First-principles data

crystal; symmetry; theory; result
K2TaBr6; #14; HSE06; calculated band gap 1.21 eV
Y3Mg2In4; #12; r2SCAN; "colour CIELAB (L*) 76; colour CIELAB (a*) 0.00; colour CIELAB (b*) 2; colour CIELAB (C*) 2"